First-principles data

Al3PtRu2 (space group Cmmm) by DFT-LDA => DOS within ~0.2 eV of E_F 0.273 states/eV per atom
CoMoNb2 (space group P4/mmm) by DFT-LDA => DOS within ~0.2 eV of E_F 0.982 states/eV per atom, mean Fermi speed 2.903 10⁵ m/s, highest spin magnetic moment among all atomic sites 0.001 Bohr magnetons
HfSiTa (space group P4/nmm) by HSE12 => DOS within ~0.2 eV of E_F 0.278 states/eV per atom
Rh5Ti (space group Cmmm), P = 10 GPa by DFT-LDA => DOS within ~0.2 eV of E_F 0.992 states/eV per atom
SrCdSn (space group P63mc) by r2SCAN meta-GGA => DOS within ~0.2 eV of E_F 0.061 states/eV per atom
AgHfZn4 (space group P6/mmm) by rev-vdW-DF2 => DOS within ~0.2 eV of E_F 0.391 states/eV per atom
Au2B (space group Pnnm) by r2SCAN meta-GGA => DOS within ~0.2 eV of E_F 0.296 states/eV per atom
CrCuTe4 (space group P2/m), (100) biaxial strain, ε = +3% by DFT (PBEsol) => DOS within ~0.2 eV of E_F 0.406 states/eV per atom, spin polarization ratio near the Fermi energy -32.02 %, highest spin magnetic moment among all atomic sites 2.767 Bohr magnetons, energy difference ΔE with respect to the unstrained lattice 11.38 meV/atom, mean in-plane normal stress in the tension-positive convention 2.359 GPa
CuGe2PdSc (space group I-4m2), (001) biaxial strain, ε = -2.4% by DFT (PBEsol) => DOS within ~0.2 eV of E_F 0.379 states/eV per atom, energy difference ΔE with respect to the unstrained lattice 9.221 meV/atom, mean in-plane normal stress in the tension-positive convention -3.943 GPa
Cu4Si2Y (space group I4/mmm) by r2SCAN meta-GGA => DOS within ~0.2 eV of E_F 0.284 states/eV per atom
Ta2W2Ag (space group I4/mmm) by HSE06 hybrid DFT => DOS within ~0.2 eV of E_F 0.565 states/eV per atom
NiPt3 (space group Pmmm), on the lattice of NiCu3 by BLYP => DOS within ~0.2 eV of E_F 1.329 states/eV per atom
HfGe2 (space group Cmcm), +1.5% biaxial strain in the (001) plane by r2SCAN+D3(BJ)-ATM => DOS within ~0.2 eV of E_F 0.280 states/eV per atom, energy difference ΔE with respect to the unstrained lattice 5.190 meV/atom, mean in-plane normal stress in the tension-positive convention 3.059 GPa
HfSnTe4 (space group C2/m) by r2SCAN+D3(BJ) (remark: doubtful) => DOS within ~0.2 eV of E_F 0.374 states/eV per atom
In4SbN3 (space group Pm-3m) by r2SCAN meta-GGA => DOS within ~0.2 eV of E_F 0.420 states/eV per atom
AgAuMg2 (space group I-4m2) by DFT (PBEsol) => DOS within ~0.2 eV of E_F 0.211 states/eV per atom, mean Fermi speed 10.74 10⁵ m/s, Hill-averaged shear modulus G_H 34.17 GPa, Hill Young's modulus E_H 90.53 GPa, Drude plasma energy ħω_p averaged over directions 6.492 eV, bare in-plane plasma frequency ω_p,ab 7.062 eV
P4W (space group C2/m) by r2SCAN meta-GGA => DOS within ~0.2 eV of E_F 0.282 states/eV per atom, Drude plasma energy ħω_p averaged over directions 3.429 eV, product of resistivity and electron mean free path, averaged over directions 22.44 10⁻¹⁶ Ω m²
LaPd2Sb (space group R-3m) by BEEF-vdW => DOS within ~0.2 eV of E_F 0.372 states/eV per atom, mean Fermi speed 5.874 10⁵ m/s
Al2CuPt (space group Pmmm), with the lattice vectors of IrPtAl2 by r2SCAN meta-GGA => DOS within ~0.2 eV of E_F 0.290 states/eV per atom, mean Fermi speed 8.161 10⁵ m/s, Drude plasma energy ħω_p averaged over directions 6.727 eV, product of resistivity and electron mean free path, averaged over directions 10.14 10⁻¹⁶ Ω m²
CIrPdY2 (space group P4/mmm) by HSE06 hybrid DFT => DOS within ~0.2 eV of E_F 0.348 states/eV per atom, Hill-averaged shear modulus G_H 62.41 GPa, Hill Young's modulus E_H 161.2 GPa, c11 212.0 GPa, c12 49.39 GPa, c13 52.53 GPa
CrNZr2 (space group R-3m) by optB86b-vdW+SOC => DOS within ~0.2 eV of E_F 1.111 states/eV per atom, highest spin magnetic moment among all atomic sites 3.217 Bohr magnetons, max. abs. orbital moment on a single atom 0.027 Bohr magnetons
Mg2CdPt3Zn2 (space group Immm) by DFT (PBEsol) => DOS within ~0.2 eV of E_F 0.265 states/eV per atom, Hill-averaged shear modulus G_H 57.68 GPa, Hill Young's modulus E_H 151.7 GPa, Poisson's ratio ν_H in the Hill approximation 0.315, longitudinal acoustic velocity (polycrystalline average) 4.243 km s⁻¹, transverse acoustic velocity v_T in polycrystalline form 2.204 km s⁻¹
InIrZnZr (space group F-43m) by optB88-vdW => DOS within ~0.2 eV of E_F 0.275 states/eV per atom, mean Fermi speed 2.797 10⁵ m/s
AuCl6Zr (space group P-1), (010) biaxial strain, ε = -1% by vdW-DF3-opt2 => DOS within ~0.2 eV of E_F 0.574 states/eV per atom, energy difference ΔE with respect to the unstrained lattice 1.126 meV/atom, mean in-plane normal stress in the tension-positive convention -0.728 GPa